Task: estimate the RS-DDH result for C$_{10}$H$_5$ClS$_3$ (space group P$\bar{1}$, #2).
Answer: calculated lowest direct band-gap energy E$_{dir}$ 2.665 eV

Task: estimate the rVV10 result for C$_4$Cl$_3$CoO$_4$Ge (space group R3, #146).
Answer: minimum optical phonon frequency ω$_{min}$ at the Γ point (imaginary modes negative) 56.83 cm-1

Task: estimate the optPBE-vdW result for LuWO4 (space group I41/a) (remark: doubtful: it includes the strain energy of another functional's geometry).
Answer: E$_f$ -2.83 eV atom⁻¹

Q: What does BEEF-vdW give for Hf$_3$Mn$_2$Pd (space group P4/mmm, #123) (remark: doubtful: the average over energy may be far from the value at the Fermi level itself, and can even change the other way)?
A: The density of states within about 0.2 eV of the Fermi energy is 0.482 states/eV per atom.

Q: What does SOGGA give for Fe$_5$Co$_2$Ni (space group Cmm2, #35) (remark: doubtful: it includes the strain energy of another functional's geometry)?
A: The E$_f$ is 0.03 eV atom⁻¹.

Q: What does PET-OMat-S (machine-learned potential) give for Hf$_2$RuAl$_3$ (space group P6$_3$/mmc, #194) (ε_[11$\bar{2}$0] = +3.6%, uniaxial)?
A: The V/N is 17.1 Å^3/atom.

Q: What does r2SCAN+rVV10 give for TiZr$_2$SSe$_5$ (space group P3m1, #156) (fixed TiPt$_2$SSe$_5$ cell)?
A: The density of states within about 0.2 eV of the Fermi energy is 0.147 states/eV per atom.

Task: estimate the PET-MAD-S 1.6+D3(BJ) (machine-learned potential) result for Hf$_2$ZrSn$_2$Se$_{10}$ (space group P$\bar{3}$m1, #164).
Answer: minimum optical phonon frequency ω$_{min}$ at the Γ point (imaginary modes negative) 11.70 cm-1

Q: What does SCAN give for Zr$_2$TiVS$_8$ (space group P$\bar{3}$m1, #164) (under 2 GPa pressure)?
A: The maximum spin magnetic moment on a single atom is 1.248 μ_B.

Task: estimate the v2-sregTM result for Ta$_3$Pt$_5$ (space group Cmmm, #65).
Answer: density of states within about 0.2 eV of the Fermi energy 0.673 states/eV per atom

Q: What does HSE06 give for Mo$_2$O$_2$ICl$_7$ (space group P1, #1) (+1.5% biaxial strain parallel to (100))?
A: The calculated lowest direct band-gap energy E$_{dir}$ is 1.301 eV.

Q: What does r2SCAN give for HfTi2Se6 (space group C2/m)?
A: The lattice parameter along the a axis is 12.63 angstrom, the unit-cell parameter b is 4.891 angstrom, the unit-cell edge length c is 8.307 angstrom, the volumetric mass density is 5.689 g/cc, the mean NN distance is 2.538 angstrom and the β (conventional cell) is 121.7 degrees.